Task: estimate the r2SCAN+rVV10 result for the reaction Si-O + HBr → Si-Br + H-O of one molecule with one Si-O bond in SiOₓ glass (x = 1.75, simulated as Si40O70) (at one 1.62 Å bond picked as typical, with the attacked Si bonded to 4 O, and the leaving O to 2 Si at an angle of 127° to the bond, at the transition state) (remark: the glass is a bond-switching model; the attacked bond doesn't fully break).
Answer: Si–O distance (attacked atom to leaving atom) 1.84 Å, interatomic distance from the attacked Si center to the Br of the reacting molecule 2.63 Å, separation of the migrating hydrogen from the molecule-derived bromine 2.01 Å and distance between the leaving-group oxygen and the transferring hydrogen 1.01 Å

Q: What does r2SCAN+rVV10 give for the reaction Si-O + NH3 → Si-NH2 + H-O of one molecule with one Si-O bond in amorphous SiO2 of low density (at one 1.61 Å bond picked as typical, with the attacked Si bonded to 4 O, and the leaving O to 2 Si at an angle of 146° to the bond, with the molecule beside it, before it reacts) (remark: the glass is a bond-switching model; the starting state may be no true minimum)?
A: The Si–O distance (attacked atom to leaving atom) is 1.61 Å, the interatomic distance from the attacked Si center to the N of the reacting molecule is 3.88 Å, the separation of the migrating hydrogen from the molecule-derived nitrogen is 1.02 Å and the distance between the leaving-group oxygen and the transferring hydrogen is 5.46 Å.

Task: estimate the r2SCAN+rVV10 result for the reaction Si-O + CH3OH → Si-OCH3 + H-O of one molecule with one Si-O bond in porous organosilicate glass (SiCOH) with a CH3:Si ratio of 2:3 (Si27C18O45H54 model) (at one 1.61 Å bond picked for a low transition state, with the attacked Si bonded to 4 O, and the leaving O to 2 Si at an angle of 148° to the bond, with the molecule beside it, before it reacts) (remark: the glass is a bond-switching model).
Answer: Si–O distance (attacked atom to leaving atom) 1.63 Å, interatomic distance from the attacked Si center to the O of the reacting molecule 3.35 Å, separation of the migrating hydrogen from the molecule-derived oxygen 0.97 Å and distance between the leaving-group oxygen and the transferring hydrogen 2.57 Å

Q: What does r2SCAN+rVV10 give for the reaction Si-O + H2 → Si-H + H-O of one molecule with one Si-O bond in a-La2Si2O7 (at one 1.59 Å bond picked for a low transition state, with the attacked Si bonded to 4 O, and the leaving O to 1 Si and 2 La at angles of 94° and 114° to the bond, with the molecule beside it, before it reacts) (remark: a learned potential made the glass)?
A: The Si–O distance (attacked atom to leaving atom) is 1.58 Å, the Si···H separation of the attacked centre and the guest molecule's attacking atom is 3.59 Å, the H–H separation between the attacking and transferring atoms of the molecule is 0.75 Å and the distance between the leaving-group oxygen and the transferring hydrogen is 2.94 Å.